First-principles data

A Zn atom (bonded to 4 O; 2.78 Å from the defect) at interstitial H (charge -1; as H on metal; nearest metals Zn at 1.7 Å, Zn at 1.8 Å, Zn at 2.8 Å, Zn at 3.0 Å and In at 3.0 Å) in amorphous phase of In-Ga-Zn-O with 1:1:2 cation stoichiometry was studied in LAK on r2SCAN geometries (remark: such values missed their lab check; a learned potential made the glass; usually not the lowest form at this charge; the sign means little, as η is near 1), where its QCC C_Q for Zn-67 equals -17.1 MHz. A Zn atom (bonded to 4 O; 3.83 Å from the defect) at an O vacancy (charge +2; the missing O was bonded to 4 Zn; nearest metals Zn at 2.3 Å, Zn at 2.4 Å, Zn at 2.6 Å, Zn at 3.3 Å and Zn at 3.4 Å) in amorphous Ga-Zn oxide (Ga:Zn = 1:5) was studied in r²SCAN (remark: such values missed their lab check; a learned potential made the glass), where its QCC C_Q for Zn-67 equals -16.5 MHz and its η (EFG) equals 0.81. Within r²SCAN, a Zn atom (neighbours O at 1.85, 1.90 and 1.92 Å; nearest metal Zn at 3.07 Å; 2.31 Å from the defect) at an O vacancy (charge +2; the missing O was bonded to 1 Ga and 3 Zn; nearest metals Zn at 2.3 Å, Zn at 2.5 Å, Zn at 2.6 Å, Ga at 2.8 Å and Zn at 3.2 Å) in amorphous phase of In-Ga-Zn-O with 1:3:6 cation stoichiometry (remark: such values missed their lab check; a learned potential made the glass; includes a lasting rearrangement of the glass) is found to have a QCC C_Q for Zn-67 of 55.0 MHz and a η (EFG) of 0.12. Within LAK on r2SCAN geometries, a Zn atom (bonded to 4 O; 2.67 Å from the defect) at an O vacancy with one H 4.4 Å away (charge +1; as H on metal; the missing O was bonded to 2 Ga and 1 Zn; the metals nearest to the vacant site are Ga at 1.8 Å, Ga at 2.0 Å, Zn at 2.7 Å, Zn at 2.9 Å and Zn at 3.2 Å) in non-crystalline InGaZnO4 formed by cooling at 3 kelvin per picosecond (remark: such values missed their lab check; a learned potential made the glass) is found to have a QCC C_Q for Zn-67 of 31.6 MHz. A Zn atom (neighbours O at 1.92, 1.94 and 1.98 Å; H at 1.79 Å; nearest metal Ga at 2.89 Å; 1.79 Å from the defect) at an O vacancy holding one H (charge -1; as H on metal; the missing O was bonded to 1 In, 1 Ga and 1 Zn; nearest metals Ga at 1.5 Å, In at 1.8 Å, Zn at 2.3 Å, In at 3.4 Å and Ga at 3.6 Å) in amorphous phase of In-Ga-Zn-O with 1:4:1 cation stoichiometry was studied in LAK on r2SCAN geometries (remark: such values missed their lab check; a learned potential made the glass; metals trap two of the electrons, and in HSE06 such forms are almost never as stable as charge +1), where its QCC C_Q for Zn-67 equals 33.8 MHz and its η (EFG) equals 0.26. Within LAK on r2SCAN geometries, a Zn atom (bonded to 4 O and 1 H; to 4 O without the defect; 2.07 Å from the defect) at an O vacancy holding one H (charge -1; as H on metal; the missing O was bonded to 4 Zn; nearest metals Zn at 1.8 Å, Zn at 1.9 Å, Zn at 2.1 Å, Zn at 2.1 Å and Ga at 3.5 Å) in amorphous phase of In-Ga-Zn-O with 5:1:6 cation stoichiometry (remark: such values missed their lab check; a learned potential made the glass; it may ionize in a larger cell; metals trap two of the electrons, and in HSE06 such forms are almost never as stable as charge +1) is found to have a QCC C_Q for Zn-67 of 22.5 MHz. Within r²SCAN, a Zn atom (bonded to 4 O; 3.38 Å from the defect) at an O vacancy with two H 3.4 and 5.8 Å away (charge +2; as one H on metal and a hydroxyl; the missing O was bonded to 2 Ga and 1 Zn; the metals nearest to the vacant site are Ga at 1.7 Å, Ga at 2.0 Å, Zn at 2.2 Å, Ga at 3.3 Å and Zn at 3.4 Å) in a-GaZnO (Ga:Zn = 2:1) (remark: such values missed their lab check; a learned potential made the glass; includes a lasting rearrangement of the glass) is found to have a QCC C_Q for Zn-67 of 14.7 MHz and a η (EFG) of 0.10. A Zn atom (bonded to 4 O at 1.87 to 2.15 Å) in amorphous phase of In-Ga-Zn-O with 2:3:1 cation stoichiometry (sample 8, generated by quenching, no defect introduced) was studied in LAK on r2SCAN geometries (remark: such values missed their lab check; a learned potential made the glass), where its QCC C_Q for Zn-67 equals 34.7 MHz. Within r2SCAN with semicore states, a Zn atom (bonded to 4 O at 1.97 to 2.11 Å) in amorphous phase of In-Ga-Zn-O with 2:1:3 cation stoichiometry (sample 3, generated by quenching, no defect introduced) (remark: such values missed their lab check; a learned potential made the glass) is found to have a QCC C_Q for Zn-67 of 23.7 MHz. Within r²SCAN, a Zn atom (bonded to 5 O; 3.91 Å from the defect) at an O vacancy holding one H (charge -1; as H on metal; the missing O was bonded to 1 Ga and 3 Zn; nearest metals Ga at 1.7 Å, Zn at 1.9 Å, Zn at 2.1 Å, Zn at 2.3 Å and Ga at 3.5 Å) in a-GaZnO (Ga:Zn = 1:2) (remark: such values missed their lab check; a learned potential made the glass; metals trap two of the electrons, and in HSE06 such forms are almost never as stable as charge +1) is found to have a QCC C_Q for Zn-67 of 22.5 MHz and a η (EFG) of 0.74. A Zn atom (bonded to 4 O; 3.67 Å from the defect) at interstitial H (charge -1; as a hydroxyl; nearest metals In at 2.7 Å, In at 2.7 Å, In at 2.7 Å, In at 2.8 Å and Ga at 3.1 Å) in amorphous phase of In-Ga-Zn-O with 3:1:1 cation stoichiometry was studied in HSE06 on r2SCAN geometries (remark: such values missed their lab check; a learned potential made the glass; metals trap two of the electrons, and in HSE06 such forms are almost never as stable as charge +1; includes a lasting rearrangement of the glass), where its QCC C_Q for Zn-67 equals 12.5 MHz. Within LAK on r2SCAN geometries, a Zn atom (bonded to 4 O at 1.93 to 2.00 Å) in a-GaZnO (Ga:Zn = 1:1) (sample 8, generated by quenching, no defect introduced) (remark: such values missed their lab check; a learned potential made the glass) is found to have a QCC C_Q for Zn-67 of 16.9 MHz. Within HSE06 on r2SCAN geometries, a Zn atom (bonded to 5 O; 3.78 Å from the defect) (the lower in coupling of 2 such) at an O vacancy with one H 2.8 Å away (charge -1; as H on metal; the missing O was bonded to 2 In, 1 Ga and 1 Zn; the metals nearest to the vacant site are In at 1.5 Å, In at 2.1 Å, Zn at 2.2 Å, Ga at 2.2 Å and Ga at 3.4 Å) in amorphous phase of In-Ga-Zn-O with 3:1:2 cation stoichiometry (remark: such values missed their lab check; a learned potential made the glass; metals trap two of the electrons, and in HSE06 such forms are almost never as stable as charge +1) is found to have a QCC C_Q for Zn-67 of -25.6 MHz. A Zn atom (bonded to 5 O at 1.90 to 2.38 Å) in amorphous In-Ga-Zn oxide (In:Ga:Zn = 1:3:2) (defect-free, quenched sample 6) was studied in r2SCAN with semicore states (remark: such values missed their lab check; a learned potential made the glass), where its QCC C_Q for Zn-67 equals -26.1 MHz. A Zn atom (bonded to 4 O; 3.64 Å from the defect) at interstitial H (charge -1; as a hydroxyl; nearest metals Zn at 2.4 Å, Zn at 2.4 Å, Zn at 2.6 Å, Zn at 2.8 Å and In at 2.9 Å) in a-InZnO (In:Zn = 1:5) was studied in r²SCAN (remark: such values missed their lab check; a learned potential made the glass; it may ionize in a larger cell; metals trap two of the electrons, and in HSE06 such forms are almost never as stable as charge +1), where its QCC C_Q for Zn-67 equals -15.4 MHz and its η (EFG) equals 0.78. Within LAK on r2SCAN geometries, a Zn atom (bonded to 5 O; 3.47 Å from the defect) at an O vacancy holding one H (charge +1; as H on metal; the missing O was bonded to 2 In and 2 Zn; nearest metals Zn at 1.8 Å, In at 2.2 Å, In at 2.2 Å, Zn at 2.9 Å and Zn at 3.5 Å) in amorphous In-Ga-Zn oxide (In:Ga:Zn = 5:1:3) (remark: such values missed their lab check; a learned potential made the glass) is found to have a QCC C_Q for Zn-67 of -15.8 MHz.